Computed values

compound	symmetry	case	functional	remark	result
Os2Al3	I4/mmm	free-standing 2.12 nm thick (001) film, 15 atomic layers, both faces Al-terminated and cut 1.26 Å above the next Os layer, 300 K, current along [010]	PBEsol on rescaled r²SCAN geometries	not checked against measurements	ballistic Landauer conductance per unit width at μ − EF = -0.2 eV 20.1 G₀/nm; ballistic Landauer conductance per unit width at μ − EF = -0.1 eV 16.4 G₀/nm; ballistic Landauer conductance per unit width at μ − EF = +0.1 eV 13.0 G₀/nm; ballistic Landauer conductance per unit width at μ − EF = +0.2 eV 11.8 G₀/nm
TaN	No. 187	freestanding (0001) thin film (t = 1.3 nm), 9-atomic-layer slab, Ta termination on both surfaces, ordered O overlayer adsorbed on the upper one at a coverage of 6.7 atoms/nm², 300 K, current ∥ [1-100]	RPBE on rescaled r²SCAN geometries	not checked against measurements; a slightly lower magnetic state may exist	ballistic Landauer conductance per unit width at μ − EF = -0.2 eV 8.40 G₀/nm; ballistic Landauer conductance per unit width at μ − EF = -0.1 eV 8.35 G₀/nm; ballistic Landauer conductance per unit width at μ − EF = +0.1 eV 6.35 G₀/nm; ballistic Landauer conductance per unit width at μ − EF = +0.2 eV 5.08 G₀/nm
Ta2Si	No. 140	freestanding (101) thin film (t = 0.39 nm), 6-atomic-layer slab, both surfaces Ta-terminated, unrelaxed spacing of 0.34 Å to the subsurface Si layer, T = 300 K, transport along [010]	PBEsol on rescaled r²SCAN geometries	not checked against measurements	ballistic Landauer conductance per unit width at μ − EF = -0.2 eV 4.41 G₀/nm; ballistic Landauer conductance per unit width at μ − EF = -0.1 eV 3.98 G₀/nm; ballistic Landauer conductance per unit width at μ − EF = +0.1 eV 3.42 G₀/nm; ballistic Landauer conductance per unit width at μ − EF = +0.2 eV 2.79 G₀/nm
Ag	No. 225	freestanding (111) thin film (t = 0.71 nm), 3 atomic planes, ordered array of 6.9 F adatoms per nm² on the upper surface, at 300 K, current flow in the [1-21] direction	RPBE on rescaled r²SCAN geometries	not checked against measurements	ballistic Landauer conductance per unit width at μ − EF = -0.2 eV 6.23 G₀/nm; ballistic Landauer conductance per unit width at μ − EF = -0.1 eV 6.36 G₀/nm; ballistic Landauer conductance per unit width at μ − EF = +0.1 eV 6.46 G₀/nm; ballistic Landauer conductance per unit width at μ − EF = +0.2 eV 6.59 G₀/nm
OsAl	No. 221	freestanding (111) thin film (t = 0.78 nm), 9 atomic planes, both outermost planes Al, [10-1] transport at 300 K	RPBE on rescaled r²SCAN geometries	not checked against measurements	ballistic conductance per unit width 7.63 G₀/nm; area-specific ballistic conductance G_bal/A 0.750 ×10¹⁵ S/m²; Sharvin conductance per unit area relative to the bulk value 0.563; conductivity relative to bulk at the same constant relaxation time 0.260
Os	No. 194	freestanding (0001) thin film (t = 1.08 nm), 5 atomic planes, ordered array of 7.7 H adatoms per nm² on the upper surface, at 300 K, current flow in the [11-20] direction	PBEsol on rescaled r²SCAN geometries	not checked against measurements	ballistic conductance per unit width 19.5 G₀/nm; area-specific ballistic conductance G_bal/A 1.40 ×10¹⁵ S/m²; Sharvin conductance per unit area relative to the bulk value 1.18; conductivity relative to bulk at the same constant relaxation time 0.844; ballistic conductance ratio G/G_clean (same crystallographic direction) 0.879
WSi2	No. 139	freestanding (110) thin film (t = 1.14 nm), 5 atomic planes, ordered array of 5.6 N adatoms per nm² on the upper surface, at 300 K, current flow in the [1-1-1] direction	RPBE on rescaled r²SCAN geometries	not checked against measurements	ballistic conductance per unit width 6.50 G₀/nm; area-specific ballistic conductance G_bal/A 0.439 ×10¹⁵ S/m²; Sharvin conductance per unit area relative to the bulk value 2.76; conductivity relative to bulk at the same constant relaxation time 1.15; ballistic conductance ratio G/G_clean (same crystallographic direction) 1.03
Ru2Al3	No. 139	freestanding (001) thin film (t = 2.86 nm), 20-atomic-layer slab, both surfaces Al-terminated, unrelaxed spacing of 1.26 Å to the subsurface Ru layer, T = 300 K, transport along [010]	PBEsol + non-self-consistent spin-orbit coupling on rescaled r²SCAN geometries	not checked against measurements	ballistic Landauer conductance per unit width at μ − EF = -0.2 eV 21.7 G₀/nm; ballistic Landauer conductance per unit width at μ − EF = -0.1 eV 19.5 G₀/nm; ballistic Landauer conductance per unit width at μ − EF = +0.1 eV 16.9 G₀/nm; ballistic Landauer conductance per unit width at μ − EF = +0.2 eV 15.9 G₀/nm
CuAl2	No. 140	freestanding (110) thin film (t = 0.99 nm), 9-layer slab, Al-terminated on both sides, outermost Al–Al interlayer spacing 1.35 Å before relaxation, ordered Cl adlayer on the top surface at 4.9 atoms/nm², transport along [001] at 300 K	r2SCAN meta-GGA	not checked against measurements	ballistic Landauer conductance per unit width at μ − EF = -0.2 eV 7.25 G₀/nm; ballistic Landauer conductance per unit width at μ − EF = -0.1 eV 7.23 G₀/nm; ballistic Landauer conductance per unit width at μ − EF = +0.1 eV 6.09 G₀/nm; ballistic Landauer conductance per unit width at μ − EF = +0.2 eV 5.64 G₀/nm
TaC	Fm-3m	free-standing 1.16 nm thick (111) film, 9 atomic layers, both faces Ta-terminated, 300 K, current along [10-1]	r2SCAN meta-GGA	not checked against measurements	ballistic conductance per unit width 6.59 G₀/nm; area-specific ballistic conductance G_bal/A 0.440 ×10¹⁵ S/m²; Sharvin conductance per unit area relative to the bulk value 0.410; conductivity relative to bulk at the same constant relaxation time 0.173
IrAl	No. 221	freestanding (111) thin film (t = 0.43 nm), 5 atomic planes, both outermost planes Al, [10-1] transport at 300 K	PBEsol + non-self-consistent spin-orbit coupling on rescaled r²SCAN geometries	not checked against measurements	ballistic conductance per unit width 3.36 G₀/nm; area-specific ballistic conductance G_bal/A 0.604 ×10¹⁵ S/m²; Sharvin conductance per unit area relative to the bulk value 1.97; conductivity relative to bulk at the same constant relaxation time 0.827
Ir	Fm-3m	free-standing 5.01 nm thick (100) film, 26 atomic layers, 300 K, current along [001]	PBEsol + non-self-consistent spin-orbit coupling on rescaled r²SCAN geometries	not checked against measurements	ballistic conductance per unit width 104 G₀/nm; area-specific ballistic conductance G_bal/A 1.61 ×10¹⁵ S/m²; Sharvin conductance per unit area relative to the bulk value 0.828; conductivity relative to bulk at the same constant relaxation time 0.685
HfSi2	Cmcm	free-standing 1.18 nm thick (110) film, 20 atomic layers, both faces Si-terminated and cut 0.38 Å above the next Si layer, 300 K, current along [001]	PBEsol + non-self-consistent spin-orbit coupling on rescaled r²SCAN geometries	not checked against measurements	ballistic conductance per unit width 4.40 G₀/nm; area-specific ballistic conductance G_bal/A 0.290 ×10¹⁵ S/m²; Sharvin conductance per unit area relative to the bulk value 0.696; conductivity relative to bulk at the same constant relaxation time 0.374
Al3Hf	I4/mmm	free-standing 0.66 nm thick (001) film, D022 structure, 3 atomic layers, both faces Al-terminated, 300 K, current along [010]	r2SCAN meta-GGA	not checked against measurements	ballistic Landauer conductance per unit width at μ − EF = -0.2 eV 3.49 G₀/nm; ballistic Landauer conductance per unit width at μ − EF = -0.1 eV 3.80 G₀/nm; ballistic Landauer conductance per unit width at μ − EF = +0.1 eV 6.11 G₀/nm; ballistic Landauer conductance per unit width at μ − EF = +0.2 eV 6.23 G₀/nm
AuAl2	Fm-3m	free-standing 0.21 nm thick (110) film, 1 atomic layer, 300 K, current along [1-10]	RPBE on rescaled r²SCAN geometries	not checked against measurements	ballistic conductance per unit width 4.43 G₀/nm; area-specific ballistic conductance G_bal/A 1.59 ×10¹⁵ S/m²; Sharvin conductance per unit area relative to the bulk value 2.28; conductivity relative to bulk at the same constant relaxation time 1.75
Pt	No. 225	freestanding (111) thin film (t = 0.68 nm), 3 atomic planes, ordered array of 7.5 Cl adatoms per nm² on the upper surface, at 300 K, current flow in the [1-21] direction	DFT (PBEsol)	not checked against measurements; the adsorbed atoms are so close that they probably repel and overlap	ballistic Landauer conductance per unit width at μ − EF = -0.2 eV 13.9 G₀/nm; ballistic Landauer conductance per unit width at μ − EF = -0.1 eV 14.3 G₀/nm; ballistic Landauer conductance per unit width at μ − EF = +0.1 eV 12.7 G₀/nm; ballistic Landauer conductance per unit width at μ − EF = +0.2 eV 11.4 G₀/nm
Pt2Al3	No. 164	freestanding (01-12) thin film (t = 1.06 nm), conduction along [2-1-10] at 300 K, 15 atomic planes thick	PBEsol on rescaled r²SCAN geometries	not checked against measurements	ballistic Landauer conductance per unit width at μ − EF = -0.2 eV 7.68 G₀/nm; ballistic Landauer conductance per unit width at μ − EF = -0.1 eV 7.20 G₀/nm; ballistic Landauer conductance per unit width at μ − EF = +0.1 eV 6.34 G₀/nm; ballistic Landauer conductance per unit width at μ − EF = +0.2 eV 5.41 G₀/nm
Ni2Al3	No. 164	freestanding (11-20) thin film (t = 0.2 nm), 1 monolayer, 300 K, transport along [1-100]	r2SCAN meta-GGA	not checked against measurements	ballistic Landauer conductance per unit width at μ − EF = -0.2 eV 2.23 G₀/nm; ballistic Landauer conductance per unit width at μ − EF = -0.1 eV 2.77 G₀/nm; ballistic Landauer conductance per unit width at μ − EF = +0.1 eV 3.04 G₀/nm; ballistic Landauer conductance per unit width at μ − EF = +0.2 eV 2.95 G₀/nm
TiSi2	Cmcm	free-standing 4.96 nm thick (010) film, 36 atomic layers, both faces Si-terminated and cut 1.99 Å above the next Ti layer, 300 K, current along [100]	PBEsol on rescaled r²SCAN geometries	not checked against measurements	ballistic conductance per unit width 24.4 G₀/nm; area-specific ballistic conductance G_bal/A 0.383 ×10¹⁵ S/m²; Sharvin conductance per unit area relative to the bulk value 1.01; conductivity relative to bulk at the same constant relaxation time 0.925
MoP	No. 187	freestanding (11-20) thin film (t = 1.13 nm), 7 atomic planes, ordered array of 5.6 H adatoms per nm² on the upper surface, at 300 K, current flow in the [1-100] direction	RPBE on rescaled r²SCAN geometries	not checked against measurements; functionals differ widely on its moments	ballistic Landauer conductance per unit width at μ − EF = -0.2 eV 3.86 G₀/nm; ballistic Landauer conductance per unit width at μ − EF = -0.1 eV 3.58 G₀/nm; ballistic Landauer conductance per unit width at μ − EF = +0.1 eV 3.70 G₀/nm; ballistic Landauer conductance per unit width at μ − EF = +0.2 eV 3.61 G₀/nm
HfN	No. 225	freestanding (100) thin film (t = 1.35 nm), conduction along [001] at 300 K, 6 atomic planes thick	PBEsol on rescaled r²SCAN geometries	not checked against measurements	ballistic conductance per unit width 14.8 G₀/nm; area-specific ballistic conductance G_bal/A 0.852 ×10¹⁵ S/m²; Sharvin conductance per unit area relative to the bulk value 0.790; conductivity relative to bulk at the same constant relaxation time 0.731
NbAs	I41md	free-standing 2.95 nm thick (001) film, 20 atomic layers, unlike faces with the top one Nb-terminated, with 8.3 H atoms/nm² adsorbed in an ordered layer on the top face, 300 K, current along the more conductive in-plane <100> axis	r2SCAN meta-GGA	not checked against measurements; magnetic here, unlike the bulk, perhaps spuriously; its moments are unsure; functionals differ widely on its moments; not relaxed again in its lowest spin state; another spin state competes	ballistic conductance per unit width 6.98 G₀/nm; area-specific ballistic conductance G_bal/A 0.184 ×10¹⁵ S/m²; Sharvin conductance per unit area relative to the bulk value 3.64; conductivity relative to bulk at the same constant relaxation time 3.01; percentage of ballistic conductance carried by majority-spin electrons 45 %; ballistic conductance ratio G/G_clean (same crystallographic direction) 1.11
W2N	No. 141	freestanding (100) thin film (t = 0.64 nm), conduction along [010] at 300 K, 3 atomic planes thick	PBEsol + non-self-consistent spin-orbit coupling on rescaled r²SCAN geometries	not checked against measurements	ballistic Landauer conductance per unit width at μ − EF = -0.2 eV 4.11 G₀/nm; ballistic Landauer conductance per unit width at μ − EF = -0.1 eV 5.20 G₀/nm; ballistic Landauer conductance per unit width at μ − EF = +0.1 eV 3.90 G₀/nm; ballistic Landauer conductance per unit width at μ − EF = +0.2 eV 4.61 G₀/nm
TiSi	No. 62	freestanding (010) thin film (t = 1.45 nm), conduction along [100] at 300 K, 8 atomic planes thick	r2SCAN meta-GGA	not checked against measurements	ballistic conductance per unit width 3.77 G₀/nm; area-specific ballistic conductance G_bal/A 0.201 ×10¹⁵ S/m²; Sharvin conductance per unit area relative to the bulk value 0.843; conductivity relative to bulk at the same constant relaxation time 0.479